Formula  Space group  System  Functional  Remark  Result
fluorinated rutile SnO2(110) slab with 9.3 surface F per nm²  -  reaction Sn* + 4 F* + 3 iPrOH(g) → Sn vacancy + SnF(OiPr)3(g) + 3 HF(g) at a top Sn atom (originally bonded to 5 O and 1 F), in-plane supercell area: 1.29 nm2  r2SCAN+rVV10  this method missed its lab check on which materials etch; sensitive to the slab's thickness  energy of the overall reaction per atom removed 6.58 eV
monoclinic zirconium oxide  P21/c, #14  pair made of substitutional C on the O site and substitutional Sc on the Zr site (C_O–Sc_Zr), charge 0, spin 1/2, on the O site with 3 Zr at a mean 2.09 Å, about C1 symmetry, nucleus: Zr with 6 O at 2.04 to 2.34 Å and 1 C at 2.41 Å, 2.41 Å from the atom with the most spin  DD-PBE0 on HSE06 geometries  this charge is never the stable one  ⁹¹Zr quadrupole coupling constant CQ -29.2 MHz; net spin within the atom's Voronoi cell 0.038 electrons
InGaZnO4 (amorphous, surface OH: 6.9 nm⁻²)  -  band of the Ga-O stretch of OH bonded to Ga (the higher in wavenumber of 2 such; one mode per cell) at the reacting site before the step O-H* + O-ZnEt* → (O)2Zn* + C2H6 (earlier: ZnEt2 binds at O-H and loses Et as C2H6), slab model with a cell area of 1.2 nm²  GGA-PBEsol  not checked against measurements; one small patch, and a learned potential made the glass; rough, from few k-points  IR band intensity per simulation cell (sum over both field directions parallel to the surface) 62 km/mol
α-cristobalite SiO2(101) with a single-silanol density of 4.9 nm⁻²  -  reaction O-P(NMe2)2* + H2O → O-P(NMe2)(OH)* + HNMe2 (co-reactant's ligand exchange; following O-H* + P(NMe2)3 → O-P(NMe2)2* + HNMe2; the grafted P is bonded to one O of the surface), computational cell spanning 1.63 nm^2  HSE06-D3(BJ)//r2SCAN+rVV10  -  computed band gap of the thin slab before the reaction step (surface states included) 5.51 eV; E_HOMO − E_vac of the slab before the reaction step -6.34 eV; E_LUMO − E_vac of the slab before reaction -0.84 eV; computed HOMO–LUMO gap of the thin slab at the TS (including surface states) 4.54 eV; computed post-reaction bandgap of the thin slab with surface states included and any volatile product desorbed 5.94 eV; vacuum-aligned highest occupied eigenvalue of the slab in the final state without any gas-phase product -6.87 eV
bimolecular gas-phase abstraction step H + Nb(CH3)3Cl2 → Nb(CH2)(CH3)2Cl2 + H2  -  -  ωB97X-D3(BJ)  -  H–H bond distance (new bond, second product) 0.76 Å; H–H Mayer bond order (newly formed bond, second product) 1.00
Ru-site Al at the commensurate RuAl(110)/TiN(111) heterointerface, N-terminated on the TiN side  -  antisite areal density 1/1.64 nm⁻², 13:21 coincidence-site supercell, twisted by 11.3°, with 1.7% and -1.2% strain on TiN  RPBE  not checked against measurements; an idealized interface, with no sites tried inside the TiN  segregation energy at the most stable site, relative to a substitutional site in bulk RuAl (negative = favorable segregation) -1.15 eV
otherwise H-terminated Ge(001)-(2×1)  -  reaction GeCl4(g) → GeCl3* + Cl* (dissociative adsorption) at the two atoms of one dimer (bare Ge and bare Ge), 2.56 nm² simulation cell  transition-state theory on rev-vdW-DF2//r2SCAN+rVV10  r2SCAN+rVV10 missed its lab check on barriers  log10 of the reaction rate per free site in s⁻¹ from the gas at 1 Torr and 300 °C 2.8; log10 of the reaction rate per free site in s⁻¹ from the gas at 1 Torr and 400 °C 2.7; log10 of the reaction rate per free site in s⁻¹ from the gas at 1 Torr and 500 °C 2.6; common logarithm of the rate constant in s⁻¹ for the adsorbed reactant to cross the barrier at 300 °C 10.5; common logarithm of the rate constant in s⁻¹ for the adsorbed reactant to cross the barrier at 400 °C 10.8; common logarithm of the rate constant in s⁻¹ for the adsorbed reactant to cross the barrier at 500 °C 11.0
4H-carborundum  P63mc, #186  pair made of substitutional Mg on the Si site and substitutional Mg on the Si site (Mg_Si–Mg_Si), hexagonal and quasi-cubic Si sites, net spin 5 μB at charge +1 and 4 μB at charge 0, metastable configuration at charge 0  DD-r2SCAN  the spin is unsure; such values missed their lab check  reorganization energy in charge state +1, from the optimized geometry of charge state 0 0.29 eV; mean number of phonons emitted (Huang–Rhys factor) on relaxing in charge state +1 from the charge 0 geometry 4.1; effective harmonic phonon energy of the q = +1 potential energy curve in the +1/0 configuration coordinate diagram 58 meV; reorganization energy in charge state 0, from the optimized geometry of charge state +1 0.29 eV; mean number of phonons emitted (Huang–Rhys factor) on relaxing in charge state 0 from the charge +1 geometry 3.9; effective harmonic phonon energy of the q = 0 potential energy curve in the +1/0 configuration coordinate diagram 64 meV
Ga dangling bond (backed by three N) after F addition, near the interface of Si3N4 on the polar faces of Al0.25Ga0.75N  -  0.6 Å inside Al0.25Ga0.75N from interface 1, where its (0001) metal face meets Si3N4  r²SCAN  one site in one model; a metastable level in HSE06; the glass itself may hold the carrier; a lower structure may be missing; the passivant also bonds to other atoms; the carrier is trapped on other atoms nearby; the same calculation in HSE06 missed its lab check  +1/0 CTL relative to the Al0.25Ga0.75N VBM 0.51 eV
amorphous oxide with a metal composition of In:Ga:Zn = 1:4:1  -  Ga atom (neighbours O at 1.82, 1.85, 1.87 and 1.90 Å; nearest metal Zn at 2.98 Å), no defects, quench #5  r2SCAN ΔSCF  not checked against measurements; a learned potential made the glass  core-electron binding energy shift ΔCEBE of Ga 2p from the Ga mean in the defect-free film -0.04 eV
CH3I adsorbed on the Al-terminated NiAl(100) surface  -  -  detailed balance with unit sticking on r2SCAN+rVV10//rev-vdW-DF2  the same calculation in rev-vdW-DF2 missed its lab check on binding energies  desorption rate constant at 200 °C, log10(k/s⁻¹) 7.4; desorption rate constant at 300 °C, log10(k/s⁻¹) 8.6; desorption rate constant at 400 °C, log10(k/s⁻¹) 9.5
reaction 2 NiCp2(g) + 3 Al(C2H5)3(g) → Ni2Al3(s) + 4 CpH(g) + 9 C2H4(g) + 5/2 H2(g)  -  -  rev-vdW-DF2  this method missed its lab check, putting depositions too far uphill  ΔE_elec of reaction 3.02 eV; ΔrG at 200 °C, pi = 1 bar for every gas -4.49 eV; ΔrG at 300 °C, pi = 1 bar for every gas -5.85 eV; ΔrG at 400 °C, pi = 1 bar for every gas -7.18 eV
aqueous cleavage of the Si-P bond of SiH2(OH)-PH2 (a cluster model of phosphorus-doped silicon) by water (helped by H3PO4)  -  1 M etchant, 3 more waters treated explicitly, associative channel  r2SCAN-D4/SMD//B3LYP-D4  this method missed its lab check; the change with temperature is unreliable  lg(k/s⁻¹) per bond from Eyring theory at 80 °C and c(etchant) = 1 mol/L 1.6; lg(k/s⁻¹) per bond from Eyring theory at 160 °C and c(etchant) = 1 mol/L 2.1
cubic GaSb (gallium(III) antimonide)  F-43m, #216  substitutional C on the Sb site at the Sb-core 30° Shockley partial, Burgers vector 1/6⟨112⟩, line along ⟨110⟩, glide plane (111), core structure: glide set, with its core atoms paired along the line, one defect per 17.3 Å of line  HSE06 on r2SCAN geometries  the same calculation in r2SCAN missed its lab check in Si; includes the potential of a charged line, which depends on the cell; an electronic state is unsure  defect–dislocation binding energy for q = -1, positive for attraction 0.64 eV
amorphous oxide with a metal composition of In:Ga:Zn = 3:2:1  -  O atom (bonded to 2 In and 1 Ga at 1.80 to 2.09 Å), no defects, quench #8  HSE06 on r2SCAN geometries  such values missed their lab check; a learned potential made the glass  ¹⁷O QCC (C_Q) 4.39 MHz
amorphous ternary oxide containing indium and gallium in a mole ratio of 1 to 2  -  O atom (bonded to 3 Ga; to 1 In and 2 Ga without the defect; 3.47 Å from the defect) at interstitial H (charge +1; as a hydroxyl; nearest metals Ga at 2.3 Å, Ga at 2.7 Å, In at 2.7 Å, Ga at 2.8 Å and Ga at 2.9 Å)  r²SCAN  such values missed their lab check; a learned potential made the glass; includes a lasting rearrangement of the glass  ¹⁷O QCC (C_Q) 4.62 MHz; electric-field-gradient (EFG) asymmetry η 0.73
β-Si3N4(0001) with 6.0 NH2 and 6.0 NH per nm²  -  gain peak (mostly the symmetric N-H stretch of hydrogen-bonded NH2 bonded to Hf and Si) in the infrared difference spectrum (after less before, reacting groups only, field normal to the surface, 20 cm-1 line width) of the step N-HfCl3* + N2H4 → N-HfCl2(NHNH2)* + HCl (earlier: HfCl4 binds at N-H and loses Cl as HCl), 1.5 nm² cell  r2SCAN+rVV10  not checked against measurements; the product may have lower forms  gain in integrated IR intensity per cell, taken as that of one line of matching height 9.5 km/mol
bare Ir(111)  -  ordered monolayer of the phosphonic acid C11H26NO3P (R-PO(OH)2 → RPO3H* + ½ H2, R = 11-aminoundecyl), 4.49 molecules per nm², 2 per cell  rev-vdW-DF2  not checked against measurements; a thicker slab probably binds a little more strongly  monolayer formation energy per molecule from the uncoated substrate and the vapor (negative values favorable) -2.22 eV; monolayer formation energy per unit area from the uncoated surface and the gas (negative if favourable) -10.0 eV/nm²
the gas-phase ligand exchange ScHBr2 + AlH3 → ScH2Br + AlH2Br  -  -  collision-limit rate theory on PBE0-D3(BJ)//ωB97X-D3(BJ)  not checked against measurements; no saddle was found, and the real rate may be far lower; the pair may be trapped as a complex  log10 of an upper bound on the high-pressure-limit rate coefficient in cm³ molecule⁻¹ s⁻¹ at 100 °C -18.3; log10 of an upper bound on the high-pressure-limit rate coefficient in cm³ molecule⁻¹ s⁻¹ at 200 °C -16.2; log10 of an upper bound on the high-pressure-limit rate coefficient in cm³ molecule⁻¹ s⁻¹ at 300 °C -14.8; log10 of an upper bound on the high-pressure-limit rate coefficient in cm³ molecule⁻¹ s⁻¹ at 400 °C -13.8
gas-phase reaction Sc(Me-amd)3 → Sc(CH3NC(CH3)NCH2)(Me-amd) + HMe-amd  -  HMe-amd: N,N'-dimethylacetamidine, Me-amd: N,N'-dimethylacetamidinate  transition-state theory on ωB97M(2)//PBE0-D3(BJ) with Lindemann falloff  the same calculation in ωB97M-V missed its lab check on main-group rates; the saddle lies below the separated products; a bond opens before this saddle, over an unknown barrier  lg(k_upper / s⁻¹) at 300 °C, 100 Pa of N2 -8.8
bare (-111) surface of monoclinic ZrO2  -  reaction Zr* + 4 CH3COOH(g) → Zr vacancy holding 4 H + Zr(CH3COO)4(g) at a top Zr atom (originally bonded to 6 O), in-plane supercell area: 1.33 nm2  ωB97M-V//r2SCAN+rVV10  r2SCAN+rVV10 missed its lab check on which materials etch  energy of the overall reaction per atom removed -1.95 eV
isolated Ga adatom on F-passivated Si(111) with one F per top-layer Si atom  -  -  transition-state theory on HSE06//r2SCAN+rVV10 with r2SCAN+rVV10's prefactor  the same calculation in r2SCAN+rVV10 missed its lab check on barriers; the program warned about an electronic state; an idealized termination  per-path rate constant for hopping in the lowest-barrier direction at 25 °C 4.5e+10 s⁻¹
GaP  F-43m  interstitial Cu at the coherent twin boundary on (111), a rotation twin, charge +1, relative to its lowest site in the bulk on the polar fault's lower-energy side  r2SCAN (VASP)  not checked against measurements; uncertain by about 0.005 eV from the potential step across the fault  relative energy of the site coordinated by 4 P, 5.9 Å from the fault centre towards the anion-terminated face 0.001 eV; defect site energy at a distance of 9.1 Å from the central plane of the fault in the cation-face direction (coordination: 4 Ga, 6 P) 0.488 eV
GaN (gallium(III) nitride)  -  pair made of substitutional B on the Ga site and substitutional Ca on the Ga site (B_Ga–Ca_Ga), minimum-energy configuration at every charge state  HSE  not checked against measurements  relaxation volume (charge state -1, electron reservoir at the VBM) 2.2 Å^3; V_rel (q = -1, EF = CBM) -3.9 Å^3; biaxial strain coefficient of the formation energy ((001) plane, tensile strain positive) in charge state -1, Fermi energy at the valence-band maximum -122 meV/%; strain sensitivity of the defect formation energy under [100] uniaxial tensile stress, signed minimum over orientations (q = -1, Fermi level at VBM) -90 meV/%; strain coefficient of the formation energy (tension positive) for uniaxial loading along [100] with free lateral relaxation, most positive over orientations, charge -1, Fermi level at EV 56 meV/%